Calculated properties

formula; symmetry; system; theory; remark; result
gaseous SeH(hmds)⁺; -; doublet, cation of: (bis(trimethylsilyl)amido)hydridoselenium; ωB97X-D3(BJ); -; "Hirshfeld charge of the selenium atom 0.40 e; Hirshfeld partial charge on the terminal hydrogen bound to the central selenium 0.09 e; stockholder charge on the hexamethyldisilazide ligand 0.51 e; unpaired spin population on selenium from Hirshfeld analysis 0.48; Hirshfeld spin population of the monatomic H ligand on the central Se 0.01; Hirshfeld spin population on the bis(trimethylsilyl)amido ligand 0.51"
In2O3 (amorphous); -; "In atom (bonded to 6 O; 3.76 Å from the defect) at an O vacancy holding two H (charge +2; as one H on metal and a hydroxyl; the missing O was bonded to 4 In; nearest metals In at 2.1 Å, In at 2.1 Å, In at 2.4 Å, In at 2.6 Å and In at 3.5 Å)"; r2SCAN meta-GGA; "such values missed their lab check, which had only other elements; a learned potential made the glass"; "¹¹⁵In C_Q 164 MHz; η (EFG) 0.61"
interstitial H at the Σ9 (221)[1-10] symmetric tilt grain boundary in diamond-cubic Si; -; charge 0, one solute atom per 1.33 nm²; DFT (PBEsol); not checked against measurements; ΔE_seg for the lowest-energy segregation site, bulk Si interstitial reference (negative = attractive) -0.19 eV
amorphous Ga-Zn oxide (Ga:Zn = 1:5); -; "13 non-hydroxyl O atoms (those within 4 Å of the defect) at interstitial H (charge +1; as a hydroxyl; nearest metals Zn at 2.4 Å, Ga at 2.5 Å, Zn at 2.6 Å, Zn at 2.6 Å and Zn at 2.8 Å)"; r2SCAN meta-GGA; "not checked against measurements; a learned potential made the glass; includes a lasting rearrangement of the glass; without the cell's charged background, about 0.2 eV higher per unit of positive charge"; average initial-state O 1s core-level binding energy shift relative to the same atoms in the defect-free structure 0.00 eV
Ge dangling bond (backed by three O) after H addition, near the GeO2/Ge(110) interface; -; 2.0 Å into the a-GeO2 from interface 2; r2SCAN meta-GGA; "one site in one model; a lower structure may be missing; its rebonding leaves an atom further out short of a bond; not checked against measurements"; Eb (>0 bound) vs. interstitial H at 5.6 Å in a-GeO2, EF = E_CBM(Ge) 1.58 eV
amorphous 1:3:2 indium-gallium-zinc oxide; -; "Ga atom (bonded to 5 O; to 4 O without the defect; 3.44 Å from the defect) at an O vacancy holding one H (charge +1; as H on metal; the missing O was bonded to 3 Ga; nearest metals Ga at 1.8 Å, Ga at 1.8 Å, Ga at 3.3 Å, Ga at 3.4 Å and Ga at 3.4 Å)"; r2SCAN meta-GGA; "not checked against measurements; a learned potential made the glass; without the cell's charged background, about 0.2 eV higher per unit of positive charge; with the core hole its sign may differ"; "Ga 1s XPS binding energy shift (initial-state approximation) referenced to the mean of all Ga sites in the defect-free film -0.61 eV; initial-state Ga 1s core-level shift (CLS) from the same atom's binding energy in the pristine structure -0.59 eV"
In0.5Ga0.5As(110) (clean surface); -; C atom (bonded to H, O and 2 C) of intact adsorbed iPrOH, adsorbate coverage of 0.69 per nm²; r2SCAN ΔSCF on r2SCAN+rVV10 geometries; "its lab check passed, but had no case like this; the alloy is an ordered stand-in"; EB(C 1s) (adsorbate-free surface E_vac = 0, calibrated to one experimental line) 291.86 eV
ordered Hf0.5Zr0.5O2; No. 7; Sc_Hf-N_O, polar orthorhombic phase, Hf and Zr in alternate (001) planes, charge +1, spin 1/2, on the O site with 2 Hf and 1 Zr at a mean 2.11 Å, about C1 symmetry, nucleus: O with 1 N at 1.39 Å, 1 Hf at 2.20 Å, 1 Sc at 2.27 Å and 1 Zr at 2.44 Å, 1.39 Å from the atom with the most spin; HSE06 hybrid DFT; -; atomic p spin population ρp (PAW sphere) 0.093 electrons
amorphous InGaZnO4 with 6.9 OH/nm²; -; band of the symmetric C-H stretch of CH3 bonded to C (one mode per cell) at the reacting site before the step O-H* + O-ZnEt* → (O)2Zn* + C2H6 (earlier: ZnEt2 binds at O-H and loses Et as C2H6), A_cell = 1.2 nm²; r2SCAN+rVV10; "not checked against measurements; one small patch, and a learned potential made the glass"; infrared intensity per cell for polarization perpendicular to the surface 4.4 km/mol
dissociation of adsorbed Ir(cyclo[C(CH2)CHCHCHCH]) into adsorbed Ir and adsorbed cyclo[C(CH2)CHCHCHCH] on Ir(211) precovered with 3.7 O per square nanometre; -; lateral cell area: 1.09 nm²; rev-vdW-DF2; "this method missed its lab check on clean surfaces' barriers; the barrier may be far too high, as the path may not begin at the reactant's lowest pose; the layer rearranges into a higher form than its reference, and a lower one may exist; DFT didn't follow the whole path"; "ETS − EIS, with the adsorbed reactant as initial state 1.73 eV; reverse activation barrier from the separately adsorbed products 1.30 eV"
reaction NiCp(NO)* → Ni(Cp)* + NO* on Ni/Si-terminated NiSi(111) precovered with 2.6 H per nm²; -; lateral cell area: 1.16 nm²; rev-vdW-DF2; "this method missed its lab check on clean surfaces' barriers; the layer rearranges into a higher form than its reference, and a lower one may exist"; "ETS − EIS, with the adsorbed reactant as initial state 0.21 eV; Ea,app (from the gas-phase reactant) -2.06 eV; ΔΔE_TS (covered − clean, each vs. gas phase) 0.43 eV"
•Si≡O3 defect near the SiO2/Si(110) interface; -; 4.3 Å into the amorphous SiO2 from interface 2, total charge 0, reaction: Si• + HCl → Si-Cl + H; r2SCAN+rVV10; "one path at one site in one model; the path dips below its end; not checked against measurements"; formation energy of the final state from the neutral dangling bond and gas-phase HCl -0.53 eV
a-InZnO (In:Zn = 1:2); -; O atom (neighbours Zn at 1.92 Å (which has 4 O), Zn at 1.95 Å (4 O), Zn at 1.96 Å (4 O), Zn at 2.01 Å (4 O)), defect-free, melt-quenched sample 2, broadened by 1 eV, energy scale aligned to the experimental peak of ZnO; r2SCAN with a full core hole; "not checked against measurements; a learned potential made the glass"; "O K-edge absorption intensity at the top of peak 1 of 4 (as a cross section) 1.13 Mb; cross section at the 2nd of 4 maxima in the O K-edge NEXAFS 0.83 Mb; photoabsorption cross-section σ at the 3rd of 4 O K-edge peaks 0.51 Mb; O K-edge XAS peak cross-section (peak 4 of 4) 0.40 Mb"
aqueous-phase H3PO4 attack cleaving the Ge–N linkage of the GeF3-NH2 cluster representing an oxidized germanium nitride surface; -; 3 additional explicit H₂O, etchant at 1 mol L⁻¹, associative reaction path; ωB97M-V/C-PCM//B3LYP-D4; "this method missed its lab check; in ωB97M-V/SMD it lies below a neighboring minimum, so is no barrier from that side"; ΔG at 25 °C from the separated reactants to the first transition state (Ge–O bond formation with hydrogen transfer) 28.2 kJ/mol
hydroxylated rutile SnO2(110), with 4.7 terminal OH and 4.7 bridging OH per nm²; -; "reaction O-H* + Sn(hmds)2 → O-Sn(hmds)* + SiMe3(NHSiMe3) (first ligand exchange; hmds = bis(trimethylsilyl)amido), 1.29 nm² cell"; r2SCAN+rVV10; "not checked against measurements; other bonds change too; sensitive to the slab's thickness"; "energy change on going from the separated reactants to the separated products -0.87 eV; E_rxn with the gaseous product still adsorbed, relative to the separated reactants -1.74 eV; product desorption energy 0.86 eV"
Ru; P63/mmc; O-S pair (interstitial O and S on Ru's site), 96-site supercell, 3.34 Å apart, sharing no host neighbours, O beside 4 Ru; RPBE on rescaled r2SCAN geometries; "not checked against measurements; the interaction reaches far, so further shells and periodic images may matter"; Eb (positive if bound) 0.328 eV
perovskite SrZrO3 with 1 Zn and 2 Nb both substituting for Zr per 8 formula units; -; lowest-energy configuration found, zero stress, SG P-1, pseudocubic a ≤ b ≤ c, single-domain, 0 K, strain held fixed; r2SCAN+rVV10 with PBEsol's Born charges and ε∞; this method missed its lab check; "mean static dielectric constant ε0 45.9; a-axis static dielectric constant 45.2; total (electronic + ionic) dielectric constant along b 46.4; static dielectric constant along c 46.1"
aluminum nitride (AlN); -; Y_Al-B_Al, charge 0, atom: Y with 5 N at 2.15 to 2.68 Å, part of the defect; HSE06 ΔSCF on r2SCAN geometries; such values missed their lab check, which had only other elements; Y 3d BE shift referenced to the yttrium-on-aluminum defect with charge 0 0.24 eV
the gas-phase dissociative ionization e⁻ + SnMe3(NCO) → SnMe3 + NCO⁺ + 2 e⁻; -; -; CCSD(T)//ωB97X-D3(BJ); not checked against measurements; 0 K thermochemical threshold energy 15.95 eV
palladium silicide (Pd2Si); No. 189; La_Si defect, lowest-energy inequivalent site, rich limits bounded by the elemental phases or spontaneous vacancy formation, competing compounds not considered; RPBE on r2SCAN geometries; not checked against measurements; "defect formation energy of dissolved La, Pd-rich chemical potentials, bulk La reference -1.43 eV; defect formation energy of dissolved La, Si-rich chemical potentials, bulk La reference 0.56 eV"
monoclinic gallium oxide; -; Li_Ga-C_O, charge +1, spin 1/2, on the Ga site with 6 O at a mean 2.00 Å and the O site with 4 Ga at a mean 2.01 Å, about Cs symmetry, nucleus: Ga with 3 O at 1.83 to 1.84 Å and 1 C at 2.01 Å, 2.01 Å from the atom with the most spin; PBEsol on HSE06 geometries; "this charge is never the stable one; the isotropic part lacks core polarization"; "⁶⁹Ga isotropic hyperfine coupling 500 MHz; ⁶⁹Ga anisotropic hyperfine parameter b (A∥ = a + 2b) 18.2 MHz"
gallium phosphide (GaP); -; V_Ga-Si_Ga, charge 0, Cs symmetry, local vibrational mode: the highest of 4, mainly a stretch of P-Si; r2SCAN meta-GGA; "the ground state's spin is unsure; a nearby empty level may soften the modes too much"; "harmonic vibrational frequency 462 cm⁻¹; harmonic frequency calculated in the 64-atom host supercell with one k-point 479 cm⁻¹; harmonic wavenumber for ²⁸Si → ³⁰Si isotopic substitution at the Si atom of the defect 454 cm⁻¹"
c-boron nitride; -; B_N defect, overall spin moment 1 μB when the defect charge is +1, 2 μB when it is 0; DD-r2SCAN; "the spin is unsure; such values missed their lab check"; "emission FWHM at 0 K for electron capture in charge state +1 0.91 eV; free-to-bound emission linewidth at 0 K (hole capture in charge state 0) 0.51 eV"
gaseous NiBr(NH2); -; name: amidobromonickel; G0W0@ωB97X-D3(BJ)//ωB97X-D3(BJ); not checked against measurements; "ionisation energy of occupied level 13, counted from the highest, degenerate levels grouped 13.5 eV; ionisation energy of occupied level 14, counted from the highest, degenerate levels grouped 14.0 eV; ionisation energy of occupied level 15, counted from the highest, degenerate levels grouped 14.8 eV; ionisation energy of occupied level 16, counted from the highest, degenerate levels grouped 15.8 eV; ionisation energy of occupied level 17, counted from the highest, degenerate levels grouped 16.9 eV; ionisation energy of occupied level 18, counted from the highest, degenerate levels grouped 17.1 eV"